First-principles data

1. HfTiGaC [P-3m1], Si substituting for C (next to 6 Ti), 1 in 8: HSE06 electronic density of states near the Fermi level (within about 0.4 eV) 0.288 states/eV per atom
2. Nb3Al2C [P4132]: PET-MAD-S 1.6 (machine-learned potential) ΔEf -0.57 eV/atom
3. orthorhombic Al3Ga3PSb5 [Pmm2], tin replacing antimony (site 4 of 5), 1 of 10 replaced: HSE06 calculated largest eigenvalue gap in the neighborhood of the Fermi level 0.446 eV, calculated E_gap (HOMO-LUMO) 0.000 eV
4. tetragonal Bi2Ti2Sr2OF2(100) [I4/mmm], film thickness 4.1 Å: PBEsol ionisation energy 3.32 eV
5. orthorhombic Ga2Pd9NiMn2 [Cmmm], middle dopant pair: r2SCAN shortest Ni–Ni distance 4.037 Å
6. tetragonal Cu6AgPt [P4/mmm]: r2SCAN lattice constant a 3.710 Å, c lattice constant 7.390 Å
7. tetragonal NiCo2(001) [I4_1/amd], film thickness 10.3 Å: r2SCAN (remark: doubtful) electron spin polarization in an energy window around EF -66.77 %
8. Ga6Se5S [Cm], sheet, 2 layers: HSE06+D3(BJ) (remark: doubtful) hole effective mass mh* harmonically averaged over directions 3.439 m_e
9. tetragonal NiFe2Hf3 [P4/mmm], neutral nickel-on-iron antisite defect, 24-atom supercell, referenced to the pure elements: r2SCAN-L (remark: doubtful: it includes the strain energy of another functional's geometry) ΔEf -0.20 eV
10. monoclinic FeCa2N2 [C2/m], carbon replacing nitrogen (next to 2 Fe), 1 of 12 replaced: MACE-MPA-0 (machine-learned potential) (remark: not the ground state) ΔE_sub 1.82 eV
11. monoclinic Fe2ScYCGe2(010) [Cm], film thickness 7.7 Å: PBEsol electronic density of states near the Fermi level (within about 0.2 eV) 0.845 states/eV per atom, electron spin polarization in an energy window around EF -13.34 %, max. atomic spin moment ms 1.029 Bohr magnetons
12. tetragonal Cu2YLaO2Te2 [P4mm], bromine replacing tellurium (site 1 of 2), 1 of 8 replaced: r2SCAN mean distance between the dopant and its 4 nearest neighbours 3.323 Å, volume change per atom 3.048 %
13. trigonal MgBaK2P2O8 [P-3m1], bismuth replacing phosphorus, 1 of 6 replaced: r2SCAN lattice constant a 5.536 Å, c lattice constant 7.296 Å, mean distance between the dopant and its 4 nearest neighbours 1.969 Å, volume change per atom 5.015 %
14. orthorhombic PtNi2Co21 [Immm]: PBEsol magnetization M 1.49 μB per atom
15. orthorhombic ordered In0.25Ga0.75P0.5As0.5 [Amm2]: PBEsol+D3 calculated largest eigenvalue gap in the neighborhood of the Fermi level 0.503 eV, calculated E_gap (HOMO-LUMO) 0.503 eV
16. tetragonal germanium disulfide [I-42d], aluminum replacing germanium, 25% Al substitution: AM05 (remark: doubtful: the moment doesn't fit the electron count, so bands are partly filled on this k-mesh) net spin magnetic moment per cell 0.887 Bohr magnetons, max. atomic spin moment ms 0.086 Bohr magnetons
17. tetragonal FeMoV2 [P4/mmm]: PBEsol electronic density of states near the Fermi level (within about 0.4 eV) 0.869 states/eV per atom
18. MnAu14Ge [Amm2], neutral Mn-on-Au antisite (site 6 of 7), 32-atom cell, from the pure elements: vdW-DF-C09 (remark: doubtful: it includes the strain energy of another functional's geometry) ΔEf 0.15 eV
19. monoclinic CuUO4 [P2_1/c]: MACE-MPA-0 (machine-learned potential) atomic volume 13.4 Å³/atom
20. monoclinic SnPd6Mg5 [P2/m]: MS-B86bl electronic density of states near the Fermi level (within about 0.4 eV) 0.377 states/eV per atom
21. tetragonal Cs4TeHI(100) [I4mm], film thickness 11.3 Å: PBEsol γ_surf 0.16 J/m2
22. rhombohedral Zn2HgS3 [R3], neutral vacant mercury site (site 2 of 2), 24-atom supercell, referenced to the pure elements: MS2 (remark: doubtful: it includes the strain energy of another functional's geometry) ΔEf 2.73 eV
23. monoclinic In6ZnGeN8 [Pm], neutral vacant indium site (site 6 of 6), 32-atom supercell, referenced to the pure elements: HSE06 (remark: doubtful: it includes the strain energy of another functional's geometry) ΔEf 6.07 eV
24. triclinic ordered In0.5Ga0.5BAs2 [P1]: PBEsol (remark: doubtful: it relaxed to a cell whose proportions differ from the given one's by over 8%) ΔEf 0.04 eV/atom
25. tetragonal AlCuBaSi2 [I-4m2]: PET-MAD-S 1.6 (machine-learned potential) min. optical phonon freq. at Γ (imag. as negative) 60.96 1/cm
26. tetragonal V5Se4 [I4/m], platinum replacing vanadium (12-fold site), 1 of 15 replaced: WC electronic density of states near the Fermi level (within about 0.4 eV) 0.771 states/eV per atom
27. orthorhombic Zr7LaSi4 [Imma], two widely spaced dopants: r2SCAN+SOC electronic density of states near the Fermi level (within about 0.4 eV) 0.691 states/eV per atom, E_int of the pair (< 0 for attraction) -0.147 eV
28. trigonal SnTlAgF6 [P312], neutral interstitial lithium, 27-atom supercell, referenced to the pure elements: AM05 (remark: doubtful: it includes the strain energy of another functional's geometry) ΔEf -1.80 eV
29. trigonal Bi2AuZr6 [P31m], scandium replacing zirconium (11-fold site), 1 of 18 replaced: HSE06 electronic density of states near the Fermi level (within about 0.4 eV) 0.519 states/eV per atom
30. hexagonal In2RaP2 [P6_3/mmc], neutral vacant radium site, periodic cell with 30 atoms: HSE06 (remark: doubtful: the moment doesn't fit the electron count, so bands are partly filled on this k-mesh) calculated E_gap (HOMO-LUMO) 0.000 eV, net spin magnetic moment per cell 1.5 Bohr magnetons, max. atomic spin moment ms 0.048 Bohr magnetons
31. Cu2AlTeSe2 [Cm]: PBEsol electronic density of states near the Fermi level (within about 0.4 eV) 0.506 states/eV per atom
32. CdZn2S3 [Cm], In substituting for Cd (site 2 of 2), 1 in 6: AM05 (remark: doubtful: the moment doesn't fit the electron count, so bands are partly filled on this k-mesh) net spin magnetic moment per cell 0.732 Bohr magnetons, max. atomic spin moment ms 0.190 Bohr magnetons